DFT results

PdPtNi$_2$Si$_4$ (Pm) was studied in DFT-HSE06, where its formation energy equals -0.61 eV/atom.
A thin (010)-oriented layer of RuSnSe (thickness ≈ 9 Å, indices referred to the ordered cell, S substituted for the outermost Se) was studied in DFT-PBEsol, where its density of states within about 0.2 eV of the Fermi level equals 0.601 states/eV per atom.
A neutral Cr vacancy in Cr$_4$AlTe$_8$ (F-43m) (26-atom host supercell) was studied in DFT-HSE06, where its density of states within about 0.4 eV of the Fermi level equals 0.300 states/eV per atom, its spin polarisation near the Fermi level equals 3.24 %, its net spin moment of the cell equals 17.63 μB and its largest spin moment on one atom equals 3.404 μB.
Within DFT-PBEsol, the (110) facet of Ti$_5$Fe$_4$Rh (P4/mmm) (8.3 Å slab) is found to have a work function of 4.53 eV.
Au$_4$Ag$_2$Cd$_3$ (C2/m) was studied in DFT-r2SCAN, where its density of states within about 0.4 eV of the Fermi level equals 0.300 states/eV per atom.
Within HISS, As incorporated on the Se sublattice in BeCu$_2$SiSe$_4$ (I-42m) (dopant: As, 5%) is found to have a theoretical widest gap near the Fermi level of 1.038 eV, a theoretical gap between filled and empty levels of 0.957 eV, a net spin moment of the cell of 1 μB and a largest spin moment on one atom of 0.250 μB.
Within r2SCANh, neutral antisite Ge on the Sn sublattice in SnGe$_9$Si$_2$ (P-4m2) (48-atom host supercell) is found to have a theoretical widest gap near the Fermi level of 0.783 eV and a theoretical gap between filled and empty levels of 0.783 eV.
Within DFT-PBEsol, the (010) surface of Ti4TaRu (C2/m) (8.9 Å film) is found to have a work function of 4.49 eV.
Y3BiO4Se2 (Amm2) was studied in r2SCAN+rVV10, where its theoretical band gap equals 2.19 eV.
K incorporated on the Sr sublattice in Sr$_2$SnO$_4$ (Cmce) (1 out of 8) was studied in DFT (LDA), where its net spin moment of the cell equals 0.998 μB and its largest spin moment on one atom equals 0.439 μB.
Within r2SCAN+SOC, the (11-20) facet of Sc$_2$In$_2$S (R-3m) (7.0 Å slab) is found to have a surface energy of 0.90 J/m2.
Pb substituting for Cu in Cu2CdGeS3Te (Cm) (1 in 8) was studied in DFT-r2SCAN, where its substitution energy equals 1.20 eV.
Within DFT-HSE06, BaTi$_2$Nb$_2$O$_6$ (P4/mmm) is found to have a theoretical gap between filled and empty levels of 0.036 eV.
MnFe2Pt2Ni5 (P4/mmm) was studied in AM05, where its density of states within about 0.4 eV of the Fermi level equals 1.294 states/eV per atom, its spin polarisation near the Fermi level equals -25.79 % and its largest spin moment on one atom equals 3.125 μB.
A neutral Cu vacancy in Ag$_2$CuSn (P4/mmm) (32-atom host supercell) was studied in DFT-r2SCAN, where its density of states within about 0.4 eV of the Fermi level equals 0.292 states/eV per atom.
Rh incorporated on the Ta sublattice in cubic perovskite KTaO$_3$ (1 out of 8) was studied in SOGGA11, where its net spin moment of the cell equals 2 μB and its largest spin moment on one atom equals 0.911 μB.